Computed values

At the PBE0-D3(BJ)//ωB97X-D3(BJ) level, the gas-phase formation of Cu(HCOO) and HI from CuI and HCOOH by protonolysis (remark: the same calculation in ωB97M-V missed its lab check on transition metals' reaction enthalpies) shows an enthalpy of reaction at 298 K of 93.4 kJ/mol.
At the CCSD(T)//ωB97X-D3(BJ) level, the gas-phase ligand exchange Ni(CH2CHCH2)Cp + AlH3 → NiH(CH2CHCH2) + AlH2Cp (remark: not checked against measurements; a large T1 diagnostic) shows an enthalpy of reaction at 298 K of 162.5 kJ/mol.
At the CCSD(T)//PBE0-D3(BJ) level, the gas-phase reaction GeH3(NEtMe) → GeH3(NHMe) + C2H4 (remark: not checked against measurements) shows a reaction enthalpy at 298 K of 75.1 kJ/mol.
According to ωB97M-V//PBE0-D3(BJ), the gas-phase reaction Ti(OEt)4 + NH3 → Ti(NH2)(OEt)3 + EtOH (remark: not checked against measurements) has a reaction enthalpy at 298 K of 67.5 kJ/mol, a Gibbs free energy change of the reaction at 298 K and 1 bar of 60 kJ/mol, a Gibbs free energy change of the reaction at 500 K and 1 bar of 51 kJ/mol and a Gibbs free energy change of the reaction at 700 K and 1 bar of 41 kJ/mol.